Task: estimate the r2SCAN+U+rVV10 shifted to the HSE06 gap result for Li2PbMoCl8 [P-1].
Answer: theoretical E_onset − Eg 0.17 eV, energy at which direct absorption first reaches 10 per micrometre 3.69 eV, absorption coefficient at 589 nm from direct transitions 2.5 per μm and theoretical maximum power conversion efficiency of a 0.5 μm thick solar cell from direct absorption 23.7 %